Computed values

## KGa5SnP6 (P3m1), temperature: 300
Boltzmann equation in the hybrid HSE06 results
orientationally averaged κph at T = 300 K from the BTE with HSE06 force constants: 13.60 W/(m K)
HSE06 lattice thermal conductivity along the least conductive direction at 300 K: 2.77 W/(m K)
κ_lat anisotropy (most conductive over least conductive direction) at T = 300 K in HSE06: 6.9
mean phonon Γ/ω (HSE06, 300 K): 0.6 %
off-diagonal share of the lattice thermal conductivity at 300 K in an HSE06 BTE calculation: 0.66 %

## B6P (R-3m, rhombohedral), temperature: 300, grain: 20
Boltzmann equation in the hybrid HSE06 results
orientationally averaged κph at T = 300 K from the BTE with HSE06 force constants: 221.40 W/(m K)
lowest directional lattice thermal conductivity at 300 K from the Boltzmann transport equation with HSE06: 206.12 W/(m K)
κL,max/κL,min at 300 K (HSE06, BTE): 1.11
phonon ⟨Γ/ω⟩ at 300 K (HSE06, BTE): 0.13 %
off-diagonal share of the lattice thermal conductivity at 300 K in an HSE06 BTE calculation: 0.12 %
κl,avg (HSE06, T = 300 K, grain size 20 nm): 17.7 W/(m K)
expt.: thermal conductivity = 38 W/(m K) (polycrystal, 298 K, impure oligocrystalline sample)